DFT results

1. As$_2$Se$_3$ (arsenic selenide) [C2/m], Ga incorporated on the As sublattice (3-fold site), sublattice concentration 1/12: r2SCAN+rVV10 a-axis lattice constant 13.71 Å, cell length b 3.733 Å, lattice constant c 9.607 Å, average distance from the impurity site to the 3 nearest atoms 2.445 Å, ΔV$_{atom}$/V$_{atom}$ 1.162 %
2. Pb$_7$Se$_2$Te$_5$ [P$\bar{1}$], Bi incorporated on the Pb sublattice (site 1 of 4), sublattice concentration 1/14: r²SCAN a-axis lattice constant 4.579 Å, cell length b 7.842 Å, lattice constant c 13.63 Å, average distance from the impurity site to the 6 nearest atoms 3.129 Å, ΔV$_{atom}$/V$_{atom}$ -0.137 %
3. BaCuSi [P4/nmm]: r²SCAN a-axis lattice constant 4.186 Å, lattice constant c 9.817 Å
4. CaPd$_4$In$_2$, film with its surfaces parallel to the (100) planes, ~8 Å thick, indexed on the ordered crystal's axes: GGA-PBEsol a-axis lattice constant 7.948 Å, cell length b 8.540 Å, average nearest-neighbor distance ⟨d$_{NN}$⟩ 2.741 Å, distance between the outermost atomic planes 6.486 Å
5. ordered Ga$_{0.625}$Al$_{0.375}$Te$_{0.375}$Se$_{0.625}$ [P3m1]: r2SCAN+D3(BJ) a-axis lattice constant 3.876 Å, lattice constant c 33.11 Å
6. GaI2 [C2/m]: rVV10 a-axis lattice constant 10.59 Å, cell length b 8.512 Å, lattice constant c 5.479 Å
7. Y$_2$ScN$_3$ [Immm], Se incorporated on the N sublattice (site 2 of 2), with 6.67% selenium: r²SCAN a-axis lattice constant 3.411 Å, cell length b 4.874 Å, lattice constant c 10.23 Å, average distance from the impurity site to the 6 nearest atoms 2.633 Å, ΔV$_{atom}$/V$_{atom}$ 4.281 %
8. ordered Sn$_{0.5}$Ge$_{0.5}$Bi$_2$Te$_4$, two-dimensional structure: r²SCAN a-axis lattice constant 4.389 Å, cell length b 7.614 Å, distance between the outermost atomic planes 11.15 Å
9. rock-salt chromium nitride, Si incorporated on the Cr sublattice, sublattice concentration 1/16: GGA-PBEsol (remark: not the ground state) a-axis lattice constant 4.054 Å, average distance from the impurity site to the 6 nearest atoms 1.900 Å, ΔV$_{atom}$/V$_{atom}$ -0.286 %
10. Ba$_2$AuInO$_4$ [P4/mmm], Al incorporated on the In sublattice, sublattice concentration 1/4: r²SCAN a-axis lattice constant 4.090 Å, lattice constant c 8.464 Å, average distance from the impurity site to the 6 nearest atoms 1.982 Å, ΔV$_{atom}$/V$_{atom}$ -4.075 %
11. ScNi$_2$P$_2$ [I4/mmm]: r²SCAN a-axis lattice constant 3.735 Å, lattice constant c 9.248 Å, mass density 5.774 g/cm³, average nearest-neighbor distance ⟨d$_{NN}$⟩ 2.344 Å, minimum distance between any two atoms 2.204 Å
12. MgCd3Hg4Te8 [Pm]: r²SCAN a-axis lattice constant 8.004 Å, cell length b 4.635 Å, lattice constant c 15.19 Å
13. RuCo7Ni4 [P3m1], Pd substituting for Ni (site 4 of 4), 25% Pd: GGA-PBEsol a-axis lattice constant 2.528 Å, lattice constant c 24.08 Å, average distance from the impurity site to the 12 nearest atoms 2.580 Å, ΔV$_{atom}$/V$_{atom}$ 3.827 %
14. MgPb$_3$Sn$_2$S$_6$ [P3m1], Ag incorporated on the Pb sublattice (site 1 of 3), sublattice concentration 1/9: r²SCAN a-axis lattice constant 4.031 Å, lattice constant c 20.41 Å, average distance from the impurity site to the 6 nearest atoms 2.860 Å, ΔV$_{atom}$/V$_{atom}$ -2.224 %
15. ZrTa$_3$Al$_2$C$_2$ [P3m1]: r²SCAN a-axis lattice constant 3.123 Å, lattice constant c 14.12 Å
16. VRhAs, film with its surfaces parallel to the (100) planes, thickness ≈ 12 Å: GGA-PBEsol (remark: doubtful) a-axis lattice constant 3.856 Å, cell length b 7.211 Å, average nearest-neighbor distance ⟨d$_{NN}$⟩ 2.383 Å, distance between the outermost atomic planes 10.24 Å
17. Mg$_2$YNi, film with its surfaces parallel to the (001) planes, ~12 Å thick, indexed on the ordered crystal's axes: GGA-PBEsol a-axis lattice constant 3.988 Å, cell length b 9.852 Å, average nearest-neighbor distance ⟨d$_{NN}$⟩ 2.701 Å, distance between the outermost atomic planes 11.30 Å
18. SrBi$_2$O$_6$ [P$\bar{3}$1m], Ge incorporated on the Bi sublattice, sublattice concentration 1/6: r²SCAN a-axis lattice constant 5.476 Å, lattice constant c 5.366 Å, average distance from the impurity site to the 6 nearest atoms 1.903 Å, ΔV$_{atom}$/V$_{atom}$ -3.378 %
19. gamma-InSe [R3m], Cu substituting for Se (site 1 of 2), 1 in 14: r2SCAN+rVV10 a-axis lattice constant 3.999 Å, lattice constant c 24.38 Å, average distance from the impurity site to the 3 nearest atoms 2.719 Å, ΔV$_{atom}$/V$_{atom}$ -4.754 %
20. Y2ScInN4 [R3m], Ti substituting for In, 1 in 4: r²SCAN a-axis lattice constant 3.348 Å, lattice constant c 32.45 Å, average distance from the impurity site to the 6 nearest atoms 2.215 Å, ΔV$_{atom}$/V$_{atom}$ -1.651 %
21. ordered W$_{0.5}$Mo$_{0.5}$S$_{0.5}$Se$_{1.5}$ [P2$_1$/m]: r2SCAN+D3(BJ) a-axis lattice constant 5.657 Å, cell length b 3.269 Å, lattice constant c 12.92 Å, mass density 7.627 g/cm³, average nearest-neighbor distance ⟨d$_{NN}$⟩ 2.463 Å, lattice angle β of the conventional cell 90.45 degrees
22. In7GaAs6Sb2 [Pm], Hg substituting for In (site 4 of 7), 7.14% Hg: r²SCAN a-axis lattice constant 10.70 Å, cell length b 4.311 Å, lattice constant c 10.73 Å, average distance from the impurity site to the 4 nearest atoms 2.656 Å, ΔV$_{atom}$/V$_{atom}$ -0.331 %
23. BaMgF$_4$ (barium magnesium fluoride) [Cmcm], Au incorporated on the Mg sublattice, sublattice concentration 1/4: HSE a-axis lattice constant 4.309 Å, cell length b 14.82 Å, lattice constant c 5.849 Å, average distance from the impurity site to the 6 nearest atoms 2.293 Å, ΔV$_{atom}$/V$_{atom}$ 6.590 %
24. RbSnSe2S [P-1]: r²SCAN a-axis lattice constant 6.923 Å, cell length b 7.285 Å, lattice constant c 7.927 Å
25. Zr$_3$GeO$_8$ [I$\bar{4}$2m], Mn incorporated on the Ge sublattice, sublattice concentration 1/4: r²SCAN a-axis lattice constant 5.020 Å, lattice constant c 10.48 Å, average distance from the impurity site to the 4 nearest atoms 1.813 Å, ΔV$_{atom}$/V$_{atom}$ 0.039 %
26. Ta$_2$MoMn [P4/mmm], Nb incorporated on the Ta sublattice, sublattice concentration 1/16: r²SCAN a-axis lattice constant 3.137 Å, lattice constant c 6.281 Å, average distance from the impurity site to the 14 nearest atoms 2.901 Å, ΔV$_{atom}$/V$_{atom}$ 0.026 %
27. BaPt$_2$CuGa$_4$ [R$\bar{3}$m]: r²SCAN a-axis lattice constant 4.295 Å, lattice constant c 28.92 Å, mass density 9.380 g/cm³, average nearest-neighbor distance ⟨d$_{NN}$⟩ 2.674 Å, minimum distance between any two atoms 2.572 Å
28. LiFePO$_4$ (LFP) [Cmcm]: r²SCAN a-axis lattice constant 5.600 Å, cell length b 8.216 Å, lattice constant c 6.128 Å
29. Y$_6$RuIn$_2$ [P31m], Gd incorporated on the Y sublattice (14-fold site), sublattice concentration 1/18: GGA-PBEsol a-axis lattice constant 8.494 Å, lattice constant c 3.819 Å, average distance from the impurity site to the 2 nearest atoms 2.781 Å, ΔV$_{atom}$/V$_{atom}$ -0.001 %
30. SrSnS$_3$ [Cmcm], Te incorporated on the S sublattice (5-fold site), sublattice concentration 1/18: HSE a-axis lattice constant 3.848 Å, cell length b 12.81 Å, lattice constant c 9.554 Å, average distance from the impurity site to the 2 nearest atoms 2.850 Å, ΔV$_{atom}$/V$_{atom}$ 2.654 %
31. Sn$_2$Si$_2$Ge$_3$ [Cm], In incorporated on the Sn sublattice (site 2 of 4), sublattice concentration 1/12: r²SCAN a-axis lattice constant 7.179 Å, cell length b 4.144 Å, lattice constant c 23.90 Å, average distance from the impurity site to the 4 nearest atoms 2.583 Å, ΔV$_{atom}$/V$_{atom}$ -0.145 %
32. Ca$_2$FeSbO$_6$ [P2$_1$/c]: r²SCAN (remark: not the ground state) a-axis lattice constant 5.424 Å, cell length b 5.559 Å, lattice constant c 9.431 Å